{"formula": "SO₂ adsorbed on the clean, buckled-dimer Si(100)-p(2×2) surface", "case": "adsorbed without dissociation, 0.85/nm²", "xc": "r²SCAN+rVV10", "remark": "this method missed its lab check", "adsorption energy (negative if bound) [eV]": -2.85}
{"formula": "aqueous cleavage of the Ge-Ge bond of GeH3-GeH3 (a cluster model of germanium) by HF", "case": "1 M etchant, +3 explicit H2O, direct reaction, no adduct formed", "xc": "PBE0-D3(BJ)/SMD//B3LYP-D4", "remark": "this method missed its lab check; the change with temperature is unreliable; ωB97M-V's barriers for Ge and SiGe are far above those from measured etch rates", "log10 of the Eyring rate per bond in s⁻¹ (80 °C, 1 mol/L of etchant)": -11.7}
{"formula": "a-InGaZnO (In:Ga:Zn = 1:1:2)", "case": "O atom (of a hydroxyl; neighbours Zn at 1.97 Å (which has 4 O), In at 2.13 Å (6 O); H at 0.986 Å; 0.99 Å from the defect) at interstitial H (charge +1; as a hydroxyl; nearest metals Zn at 2.6 Å, In at 2.6 Å, In at 2.8 Å, Zn at 2.8 Å and Ga at 3.0 Å), spectral broadening 1 eV, measured ZnO peak used as the energy calibration standard", "xc": "r²SCAN with half a core hole", "remark": "such values missed their lab check; a learned potential made the glass", "onset of the O K-edge absorption (where the cross-section reaches 0.25 Mb) [eV]": 532.90, "centroid of the O K-edge absorption (over 528 to 548 eV) [eV]": 540.06, "peak energy of the O K-edge absorption (1st of 3 peaks) [eV]": 536.9, "peak energy of the O K-edge absorption (2nd of 3 peaks) [eV]": 540.4, "peak energy of the O K-edge absorption (3rd of 3 peaks) [eV]": 546.3}
{"formula": "bare ruthenium(0001)", "case": "reaction [C5H14NSi]* + AlMe3 → Me* + [C5H14NSi]AlMe2* (AlMe3 = trimethylaluminium) at a full inhibitor layer of (dimethylamino)trimethylsilane (bound by SiMe3(NMe2) → SiC5H14N* + ½ H2; 1.9 per nm²), in-plane cell area 1.57 nm², pressure of the gas 10 Pa", "xc": "transition-state theory on r²SCAN+rVV10", "remark": "not checked against measurements; an unconfirmed saddle; other bonds change too; with estimated vibrations", "log10 of the net rate per site in s⁻¹, ignoring competing reactions (150 °C)": -9.0, "log10 of the net rate per site in s⁻¹, ignoring competing reactions (250 °C)": -7.5, "log10 of the net rate per site in s⁻¹, ignoring competing reactions (350 °C)": -6.7}
{"formula": "wurtzite BeO", "sg": "P63mc", "case": "Hf on Be's site, charge +2, no free-carrier scattering, 1e20 defects/cm³, averaged over directions", "xc": "PBEsol (partly with r²SCAN force constants) + T-matrix and Boltzmann transport", "remark": "the same calculation in r2SCAN missed its lab check on dopants that give free carriers; the defect's scattering is probably a little low; rough, as a distortion around the defect is nearly unstable", "lattice thermal conductivity at 200 K [W/(m K)]": 136, "lattice thermal conductivity at 400 K [W/(m K)]": 113, "lattice thermal conductivity at 600 K [W/(m K)]": 85.9}
{"formula": "amorphous In-Ga-Zn oxide (In:Ga:Zn = 1:3:2)", "case": "O atom (bonded to 1 In and 2 Ga; 3.36 Å from the defect) at an O vacancy holding two H (charge +2; as one H on metal and a hydroxyl; the missing O was bonded to 2 In, 1 Ga and 1 Zn; nearest metals Ga at 1.7 Å, In at 2.2 Å, Zn at 2.6 Å, In at 2.7 Å and Ga at 3.7 Å)", "xc": "LAK on r²SCAN geometries", "remark": "such values missed their lab check; a learned potential made the glass", "quadrupole coupling C_Q of ¹⁷O [MHz]": 4.72}
{"formula": "alpha-alumina", "sg": "R3̄c", "case": "N interstitial, charge state +3", "xc": "DFT-r2SCAN", "remark": "such values missed their lab check; metastable, as the same atoms form a lower defect", "initial-state O 1s binding-energy shift from the perfect crystal (one atom 3.0 Å from the defect's centre, the lower in value of 2 sorts there) [eV]": 1.22, "initial-state O 1s binding-energy shift from the perfect crystal (one atom 3.0 Å from the defect's centre, the higher in value of 2 sorts there) [eV]": 1.45, "initial-state O 1s binding-energy shift from the perfect crystal (one atom 3.8 Å from the defect's centre) [eV]": 1.47}
{"formula": "IrO2", "sg": "P42/mnm", "case": "H migration by the interstitial mechanism, no tunneling, in the fastest direction, along [001], under 1 bar of H2, as if the solution stayed dilute and no compound formed", "xc": "PBEsol + harmonic transition-state theory on rescaled r²SCAN geometries and vibrations", "remark": "not checked against measurements", "log10 of the permeability in atoms/(m s) (100 °C)": 7.2, "log10 of the permeability in atoms/(m s) (400 °C)": 12.7, "log10 of the permeability in atoms/(m s) (800 °C)": 15.3}
{"formula": "amorphous HfO₂ surface bearing 6.7 OH groups per nm²", "case": "butanoic acid adsorbed, supercell area of 1.19 nm²", "xc": "r²SCAN+rVV10", "remark": "one patch of a glass that a learned potential made", "change in the cell's dipole moment on adsorption (positive if its positive end points outward) [e Å]": 0.10, "zero-point correction to the adsorption energy [eV]": 0.02, "harmonic entropy of adsorption (250 °C, 1 bar) [J/(mol K)]": -197}
{"formula": "unsupported 8-cation-layer ZrO₂ (100) slab cleaved from the tetragonal P42/nmc phase", "case": "indexed with a = 3.6 Å, b = 3.6 Å, c = 5.2 Å, coverage of 1 HCl per 37 Å² on each surface", "xc": "r²SCAN on r²SCAN+rVV10 geometries", "remark": "not checked against measurements; rough, as the bare film leaves this phase", "energy change from the bare film (per HCl taken up, negative if favorable) [eV]": -1.802}
{"formula": "Si-substituted ZrO₂ with the tetragonal P42/nmc structure and an Si cation fraction of 6.25%", "case": "on a (111) polar-phase template at -3% epitaxial strain, in its own energetically favored orientation, one Zr₃₀Si₂O₆₄ quasirandom configuration", "xc": "HSE06 on r²SCAN+rVV10 geometries", "remark": "not checked against measurements; the tetragonal cell is distorted, and is tetragonal only on average", "calculated band gap (counting any defect levels) [eV]": 5.7}
{"formula": "HfO₂/SiO₂ gate stack on Si₀.₅Ge₀.₅(001) biaxially strained to Si", "case": "Ge atom (bonded to 2 Si at 2.37 to 2.38 Å and 2 Ge at 2.40 to 2.41 Å; 7.4 Å into the Si0.5Ge0.5 from the Si0.5Ge0.5/SiO2 interface at the channel's upper face) in a stack", "xc": "DFT-HSE06", "remark": "one small model of the interface; the alloy is an ordered stand-in", "intrinsic-atomic-orbital (IAO) charge of Ge (ground state) [e]": -0.05}
{"formula": "reaction Cu(acac)2* → Cu(acac)* + acac* on Al-terminated θ-CuAl2(001)", "case": "acac: acetylacetonate", "xc": "harmonic transition-state theory on rev-vdW-DF2", "remark": "this method missed its lab check on barriers; the surface itself rearranges; the saddle has no imaginary mode on a rigid slab; it probably has a faster way to split", "log10 of the backward rate constant in s⁻¹ (300 °C, per site at unit coverages)": -1.8}
{"formula": "one Ta atom on free-standing pristine monolayer InSe", "xc": "HSE06+rVV10 on r²SCAN+rVV10 geometries", "remark": "not checked against measurements; the atom pulls one of the sheet's from its place", "barrier to pass through the sheet from where it lands [eV]": 0.92}
{"formula": "PtAg₃", "sg": "Pm3̄m", "case": "r2SCAN-relaxed structure", "xc": "LAK", "product ρλ of resistivity and mean free path (constant mean free path) [×10⁻¹⁶ Ω m²]": 10.7}
{"formula": "Si₂H₆ on the Si-terminated PtSi(011) surface (axes b < a < c)", "xc": "detailed balance with unit sticking on rev-vdW-DF2", "remark": "this method missed its lab check on binding energies", "log10 of the desorption rate constant in s⁻¹ (200 °C)": 11.6, "log10 of the desorption rate constant in s⁻¹ (300 °C)": 12.1, "log10 of the desorption rate constant in s⁻¹ (400 °C)": 12.4}